According to DFT-r2SCAN, Ti₈ON₃ (space group C2/m, monoclinic) has an interband ε2 at 3 eV of 12 and an interband ε2 at 5 eV of 7.9.
At the DFT-r2SCAN level, ZrNbCo (space group Fddd) shows an interband ε2 at 3 eV of 20 and an interband ε2 at 5 eV of 11.
According to DFT-r2SCAN, Hf2PS (space group R3m) has an interband ε2 at 3 eV of 6.1 and an interband ε2 at 5 eV of 8.3.
According to DFT-r2SCAN, Ni₇AlSn₂As₂ (space group I4/mmm, tetragonal) has an interband ε2 at 3 eV of 12 and an interband ε2 at 5 eV of 6.6.
At the DFT-r2SCAN level, Y₄CPSe₂ (space group P2/m, monoclinic) shows an interband ε2 at 3 eV of 5.0 and an interband ε2 at 5 eV of 8.0.
At the DFT-r2SCAN level, LaPt₃As (space group I4mm, tetragonal) shows an interband ε2 at 0.5 eV of 32, an interband ε2 at 0.75 eV of 41, an interband ε2 at 1 eV of 39, an interband ε2 at 1.25 eV of 30, an interband ε2 at 1.5 eV of 23 and an interband ε2 at 2 eV of 9.6.
At the r2SCAN+U level, BaMo₂(PO₄)₃ (space group R3̄c, rhombohedral) shows an interband ε2 at 0.5 eV of 2.5, an interband ε2 at 0.75 eV of 2.2, an interband ε2 at 1 eV of 0.67, an interband ε2 at 1.25 eV of 0.47, an interband ε2 at 1.5 eV of 0.07 and an interband ε2 at 2 eV of 0.02.
At the DFT-r2SCAN level, NbNi₅Zn₂ (space group I4/mmm, tetragonal) shows an interband ε2 at 0.5 eV of 54, an interband ε2 at 0.75 eV of 28, an interband ε2 at 1 eV of 36, an interband ε2 at 1.25 eV of 42, an interband ε2 at 1.5 eV of 40 and an interband ε2 at 2 eV of 44.
According to DFT-r2SCAN, La3Si5 (space group Cmcm) has an interband ε2 at 3 eV of 16 and an interband ε2 at 5 eV of 10.
According to DFT-r2SCAN, ZrZn₁₁Al (space group C2/m, monoclinic) has an interband ε2 at 3 eV of 30 and an interband ε2 at 5 eV of 5.2.
At the DFT-r2SCAN level, TaMnFeCo (space group F4̄3m, cubic) shows an interband ε2 at 0.5 eV of 36, an interband ε2 at 0.75 eV of 30, an interband ε2 at 1 eV of 18, an interband ε2 at 1.25 eV of 29, an interband ε2 at 1.5 eV of 31 and an interband ε2 at 2 eV of 26.
According to DFT-r2SCAN, hexagonal MnNiGa (space group P63/mmc) has an interband ε2 at 0.5 eV of 26, an interband ε2 at 0.75 eV of 9.7, an interband ε2 at 1 eV of 11, an interband ε2 at 1.25 eV of 12, an interband ε2 at 1.5 eV of 17 and an interband ε2 at 2 eV of 17.